Crystal; Space group; Method; DFT bandgap difference (α-NaFeO₂ type minus original structure) [eV]; ΔV/V_0 (original phase → α-NaFeO₂ type) [%]
AgGaTe2; I-42d; the relaxation of a second structure type (r²SCAN+rVV10); -0.78; -19.2
LiAlTe2; I-42d; the relaxation of a second structure type (r²SCAN+rVV10); -2.20; -18.6